With DFT-HSE06, we obtain for Tl₂VCl₆ (Fm-3m, #225) a magnetic moment per atom of 0.11 μB per atom.
Calculations on a neutral vacant Rb site (site 3 of 3) in FrRb₃Te₂ (P-4m2, #115) (24-atom simulation cell) with DFT-r2SCAN yield an average outward displacement of the defect's nearest neighbors of 0.132 Å and a largest displacement magnitude among host-lattice atoms of 0.203 Å.
With HSEsol, we obtain for a (0 0 1)-oriented surface of silver antimony disulfide (AgSbS₂) (P2/c, #13) (film thickness 10.8 Å) a calculated VBM–CBM gap of 2.04 eV. As measured, bulk AgSbS2 (phase not stated) has a band gap of 1.73 eV.
Calculations on MgRh₂Zn₃ (P2₁/m, #11) with SevenNet-0 (machine-learned potential) (remark: without LO-TO splitting) yield a maximum zone-center phonon frequency (no LO-TO splitting) of 291 cm⁻¹.
With r²SCAN+rVV10, we obtain for neutral interstitial H in hafnium germanate (HfGeO₄) (I4₁/amd, #141) (36-atom simulation cell) a calculated largest Eg near the Fermi energy of 2.890 eV and a calculated energy of the lowest unoccupied state relative to the highest occupied state of 1.087 eV.
Calculations on Ta₂MoN₃(11-20) surface (P-6m2, #187) (film thickness 8.7 Å) with DFT-PBEsol yield a work function φ of 4.47 eV.
Calculations on MgPdGa (P-62m, #189) with DFT-r2SCAN yield a DOS within ~0.4 eV of EF of 0.344 states/eV per atom.
Calculations on PdNiCuIn₂(11-20) surface (P3m1, #156) (film thickness 6.4 Å) with DFT-r2SCAN yield a DOS within ~0.2 eV of EF of 0.569 states/eV per atom.
Calculations on the (11-20) surface of Pb4CdS3Se2 (R3m) (8.3 Å film) with HISS yield a calculated VBM–CBM gap of 2.39 eV.
Calculations on YbHg (Pm-3m, #221) with DFT-PBEsol (remark: doubtful: the average over energy may be far from the value at the Fermi level itself, and can even change the other way) yield a DOS within ~0.4 eV of EF of 5.268 states/eV per atom.
With DFT-PBEsol, we obtain for a neutral P-on-As antisite in B6P2AsSb3 (P3m1) (48-atom cell, from the pure elements) a formation enthalpy of -0.53 eV.
With GAM, we obtain for a sheet of Zr2VS4Te2 (Cm) (1 layer) a DOS within ~0.2 eV of EF of 0.566 states/eV per atom, a spin polarization near the Fermi level of 80.27 % and a maximum local spin moment of 1.695 μ_B.